First-principles data

Compound	Symmetry	Case	Functional	Remark	Result
abstraction reaction SiBr₄ + SiH₃ → SiBr₃ + SiH₃Br in the gas phase	-	-	ωB97M-V//ωB97X-D3(BJ)	this method missed its lab check on activation energies	activation enthalpy ΔH‡ at 298 K for the doublet pathway from isolated reactants 35.0 kJ/mol
dissociation of adsorbed CH₃C(CH₃)N into CH₃C(CH₂)N* and H* on Si-terminated CoSi₂(111)	-	-	RPBE//rev-vdW-DF2	not checked against measurements	surface reaction energy ΔE, each adsorbate in its own cell 0.20 eV
La,Ta-codoped polar orthorhombic Hf₀.₅Zr₀.₅O₂ (Pca2₁) with 3.12% La and 3.12% Ta on the cation sites	-	stress-free, one quasi-random Hf15Zr15LaTaO64 cell	r2SCAN+rVV10	not checked against measurements	BH 212 GPa; shear modulus (Voigt–Reuss–Hill average) 110 GPa
a-InGaZnO₄ obtained at a quenching rate of 270 K ps⁻¹	-	O atom (bonded to 1 In, 1 Ga and 1 Zn; 3.10 Å from the defect) at interstitial H (charge +1; as a hydroxyl; nearest metals Zn at 2.5 Å, Zn at 2.5 Å, In at 2.7 Å, Ga at 3.0 Å and Ga at 3.0 Å)	r2SCAN	not checked against measurements; a learned potential made the glass; without the cell's charged background, about 0.2 eV higher per unit of positive charge; with the core hole its sign may differ	initial-state oxygen 1s core-electron binding energy minus its mean value in the film without defects 0.37 eV; initial-state O 1s core-level shift (CLS) from the same atom's binding energy in the pristine structure 0.17 eV
TiO₂ with a rutile-type crystal structure	-	(110) film clamped to the lattice of SnO2, space group Ima2, the ideal rutile cell's axes a ≤ b, single domain at 0 K and fixed strain	r2SCAN+rVV10 with PBEsol's Born charges and ε∞	this method missed its lab check; the cell is polar, so this may be a frozen ferroelectric's response; undoped rutile TiO2 comes out much too soft	out-of-plane dielectric constant between fields of ±1 MV/cm 43.8; field-induced polarization perpendicular to the film at 1 MV/cm 3.79 μC/cm²; out-of-plane energy storage density at 1 MV/cm 1.89 J/cm³
reaction of adsorbed SiN(CH₃)₂ with adsorbed H to form adsorbed HN(CH₃)₂ and adsorbed Si on Si-terminated PtSi(011) (indexed with b < a < c)	-	-	RPBE//rev-vdW-DF2	not checked against measurements	surface reaction energy ΔE, each adsorbate in its own cell 0.16 eV
an O vacancy near the interface of amorphous Al2O3 on amorphous InGaZn4O7	-	1.4 Å into the amorphous InGaZn4O7 from interface 2, at a site bonded to 2 In + 2 Zn	HSE06	one site in one model; not converged with the cell's size; a lower structure may be missing; this method missed its lab check	U_eff = E(q+1) + E(q−1) − 2E(q) at q = +1 -0.66 eV
elementary step Al(CH₃)₃* → Al(CH₃)₂* + CH₃* on NiAl(110) with mixed Al/Ni termination	-	-	optB88-vdW//rev-vdW-DF2	the same calculation in rev-vdW-DF2 missed its lab check	Ea from the adsorbed reactant 0.21 eV; transition-state energy referenced to the vapor-phase reactant -0.73 eV
the aqueous cleavage of the Si-N bond of Si(NHSiH3)F2-NHSiH3 (a cluster model of silicon nitride) by HF	-	3 further explicit waters, etchant at 1 mol/L, associative path	PBE0-D3(BJ)/SMD//B3LYP-D4	this method missed its lab check; ωB97M-V's Si-N barriers are far below those from measured etch rates	maximum Gibbs energy rise from the reactants or any minimum to a later transition state at 25 °C 42.9 kJ/mol; log10 of the pseudo-first-order Eyring rate constant per bond in s⁻¹ at 25 °C and 1 mol/L etchant 5.3
third intermediate in the aqueous cleavage of the Si-O bond of Si(OH)2-O in the ring Si(OH)2O(Si(OH)2O)3 (a cluster model of SiO2) by HF2⁻	-	3 further explicit waters, etchant at 1 mol/L, associative path; at this point: adduct	ωB97M-V/SMD//B3LYP-D4	-	Si-O WBO (bond to leaving group) 0.37; IAO atomic charge at the Si centre 1.93 e; leaving-oxygen IAO charge -0.87 e; Wiberg bond order of the new Si–F bond 0.49
a-InGaZnO (In:Ga:Zn = 1:1:4)	-	Zn atom (bonded to 4 O; to 5 O without the defect; 3.02 Å from the defect) at an O vacancy holding one H (charge +1; as H on metal; the missing O was bonded to 4 Zn; nearest metals Zn at 2.0 Å, Zn at 2.0 Å, Zn at 2.0 Å, Zn at 3.0 Å and Zn at 3.4 Å)	r2SCAN	such values missed their lab check; a learned potential made the glass	⁶⁷Zn NQCC (C_Q) -5.3 MHz; asymmetry parameter η of the electric field gradient tensor 0.78
H-transfer step from adsorbed CH₃CH₂C(O)CCCHCHCH to the Mo(321) surface, CH₃CH₂C(O)CCCHCHCH* → CH₃CH₂C(O)CCCHCHC* + H*	-	-	RPBE//rev-vdW-DF2	-	Ea from the adsorbed reactant 0.54 eV
W(CO)₂(PH₃)⁻ formation through loss of neutral CO in DEA to gaseous W(CO)₃(PH₃)	-	-	PBE0-D3(BJ)//ωB97X-D3(BJ)	not checked against measurements	thermodynamic energy threshold E_thr at 0 K 1.04 eV
AlI adsorbate on the Al/Sc-terminated Al₃Sc(111) facet	-	-	detailed balance with unit sticking on RPBE//rev-vdW-DF2	the same calculation in rev-vdW-DF2 missed its lab check on binding energies	common logarithm of the desorption rate coefficient k_des in s⁻¹ at 200 °C -2.9; common logarithm of the desorption rate coefficient k_des in s⁻¹ at 300 °C 0.4; common logarithm of the desorption rate coefficient k_des in s⁻¹ at 400 °C 2.7
tetragonal WSi₂	I4/mmm, tetragonal	freestanding [100]-oriented nanowire, 0.46 nm in diameter,, 4 atoms per repeat, as W2Si2	RPBE on rescaled r2SCAN geometries	the relaxation wasn't fully converged; functionals differ widely on its moments	highest atom-resolved magnetic moment 0.07 Bohr magnetons; lowest signed atom-resolved magnetic moment (positive along the largest moment) 0.00 Bohr magnetons; net magnetic moment per 4-atom cell (sum of atomic moments) 0.14 Bohr magnetons
SiH₂Br₂ surface species on a Mo₃Si(110) slab with silicon termination	-	-	r2SCAN+rVV10//rev-vdW-DF2	the same calculation in rev-vdW-DF2 missed its lab check; some starts fell apart, so it may be short-lived	energy of adsorption (negative = exothermic) -1.78 eV; ΔE_form with HBr, SiH₄ and H₂ gases as the energy reference -3.38 eV
amorphous In-Ga-Zn oxide (In:Ga:Zn = 5:1:6)	-	Zn atom (bonded to 4 O; 3.82 Å from the defect) at an O vacancy (charge +2; the missing O was bonded to 2 In and 2 Zn; nearest metals Zn at 2.3 Å, In at 2.4 Å, Zn at 2.5 Å, In at 2.6 Å and Zn at 3.0 Å)	LAK on r2SCAN geometries	such values missed their lab check; a learned potential made the glass	⁶⁷Zn NQCC (C_Q) 13.3 MHz
ClF3 adsorbed on α-cristobalite SiO2(101) with 4.9 single silanols per nm²	-	coverage 0.61 per nm², reacted: split into OHF2Cl (with OH from the surface, unbound) and F (on Si), 1 Cl-F bond opened	RPBE-D3//r2SCAN+rVV10	the same calculation in r2SCAN+rVV10 missed its lab check; other products may be lower	reactive adsorption energy E_ads vs. gas-phase adsorbate (more negative = stronger binding) -0.90 eV
H/Al(110) with 2.2 H atoms nm⁻² adsorbed on the originally clean surface	-	reaction 1/2 H2(g) → H(surface), 0.90 nm² cell	RPBE//r2SCAN+rVV10	r2SCAN+rVV10 missed its lab check	average ΔE of reaction over the coverage range from zero to the present coverage 0.15 eV; mean differential reaction energy over the coverage step from 1.1 per nm² to this coverage 0.15 eV
Cu	Fm-3m	Co on Cu's site at the 1/2⟨110⟩ edge dislocation, Burgers vector 1/2⟨110⟩, line along ⟨112⟩, glide plane (111), one defect per 8.7 Å of line	PBEsol	-	distance between Co and its closest neighboring atom at the core 2.43 Å; Löwdin Q(Co), core site -0.04 e; Hirshfeld μ(Co), core site 1.01 Bohr magnetons; distance of the lowest-energy site from the dislocation core centre 5.6 Å; ΔV/V (Voronoi) of its most favorable site in the clean core -2.6 %
monoanion [Ni(C₃H₂O₄)(OH)(H₂O)₃]⁻ in water solution	-	octahedral, triplet, ligand bound by 2 carboxyl O; ligand, in any protonation state: malonate	B3LYP-D4/C-PCM with no outer waters	-	d_min(Ni–O_carboxyl) 2.032 Å; longest Ni–O(carboxyl) bond length 2.040 Å; bond distance between nickel and the hydroxyl oxygen 2.017 Å; distance from Ni to the nearest coordinated water oxygen 2.142 Å; length of the longest nickel–water bond 2.213 Å
the Σ43 (335)[1-10] symmetric tilt grain boundary in diamond-cubic C	-	-	PBEsol	not checked against measurements	excess energy of the grain boundary per unit area 2.081 J/m^2
polar o-phase (Pca21) ZrO₂ (001) film with 6 layers of metal ions and vacuum on both sides	-	polar axis c, with 1 H2O taken up on each face and 1 × (H⁺ taken off on the positive face and H⁺ added on the negative face) per 27 Å² cell	PBEsol on r2SCAN+rVV10 geometries	not checked against measurements; rough, as the bare film leaves this phase	cumulative H₂O adsorption energy per cell on the initially bare film (negative if energetically favoured) -3.101 eV
decomposition of adsorbed Zn(C₂H₅)Cl to adsorbed ZnCl and adsorbed C₂H₅ on the Ru(0001) surface	-	-	harmonic transition-state theory on optB88-vdW//rev-vdW-DF2	the same calculation in rev-vdW-DF2 missed its lab check on barriers; only an estimate, as no saddle converged; a reactant or product has no intact minimum	log10 of the site-normalized backward rate constant in s⁻¹ at unit coverages, 300 °C -3.3